First-principles data

compound, space group, method, lowest Γ-point phonon frequency excluding acoustic modes (imaginary reported as negative) [cm⁻¹], EPC constant λ, electronic mean free path at room temperature [nm]
SnNb₅, #65, PBEsol, 89.27, 0.658, 3.083